Calculated properties

bismuth orthovanadate (BiVO$_4$) (P4/nbm, #125) was studied in DFT-HSE06, where its calculated bandgap energy equals 2.28 eV.
Within PBE0@PBE, CdBrCl (Cm) is found to have a calculated bandgap energy of 4.80 eV.
Within PW91, yttrium orthoaluminate (YAlO$_3$) (R$\bar{3}$c, #167) is found to have a calculated bandgap energy of 5.11 eV.
AlSc$_4$In$_2$N$_7$ (Imm2, #44) was studied in revPBE, where its calculated bandgap energy equals 1.06 eV.
Within HSE06@PBE, the (11$\bar{2}$0) surface of caesium hexafluorobromate (CsBrF$_6$) (R$\bar{3}$, #148) (11.9 Å slab) is found to have a calculated bandgap energy of 5.18 eV.
Within rev-vdW-DF2, a two-dimensional crystal of ordered WS$_{0.5}$Se$_{1.5}$ (C2/m, #12) (2 ML) is found to have a calculated bandgap energy of 1.23 eV.
Within DFT-r2SCAN, the (11-20) surface of NiAgAl2 (R3m) (5.7 Å film) is found to have a calculated bandgap energy of 0.00 eV.
Within DFT-HSE06, an ordered Ga$_{0.25}$Al$_{0.75}$P$_{0.75}$As$_{0.25}$(11$\bar{2}$0) slab (R3m, #160) (7.8 Å slab) is found to have a calculated bandgap energy of 1.97 eV.
NbWS4 (Cm) was studied in DFT (LDA), where its calculated bandgap energy equals 0.00 eV.
Within DFT (LDA), the (010) surface of Ti2CoCu (P21/m) (7.5 Å film) is found to have a calculated bandgap energy of 0.00 eV.
ordered SnS$_{0.5}$Se$_{0.5}$ (Pmn2$_1$, #31) was studied in DFT-HSE06, where its calculated bandgap energy equals 1.15 eV.
Within DFT-PBE, Pt$_4$Ru (I4/mmm, #139) is found to have a calculated bandgap energy of 0.00 eV.
The (100) surface of SnMgO2 (P4/nmm) (9.3 Å film) was studied in DFT-PBE, where its calculated bandgap energy equals 1.22 eV.
Within PBE0@PBE, the (11-20) surface of Sr2OS (R-3m) (7.8 Å film) is found to have a calculated bandgap energy of 3.96 eV.
GaAl$_2$P$_2$As (Imm2, #44) was studied in HSE06@PBE, where its calculated bandgap energy equals 2.11 eV.
A sheet of ZnCd3Se4 (I-42m) (5 layers) was studied in HSE06@PBE, where its calculated bandgap energy equals 1.66 eV.